Calculated properties

crystal; system; method; remark; core-level Hf 4f7/2 binding-energy shift (relative to the substrate's own line) [eV]; initial-state part of the Hf 4f7/2 shift (relative to the substrate's own line) [eV]; final-state (screening) part of the Hf 4f7/2 shift (relative to the substrate's own line) [eV]
bare m-HfO₂(001) surface; "surface Hf atom (bonded to 5 O, and to N of the adsorbate; 0.8 Å below the adsorbate-free surface's top heavy atom) beside intact adsorbed aniline, surface coverage 0.95 nm⁻²"; r2SCAN ΔSCF on r2SCAN+rVV10 geometries; "its lab check passed, but had no case like this; the surface is metastable, as it has a lower form; less sure for a transition metal in a compound"; -0.05; -0.10; 0.05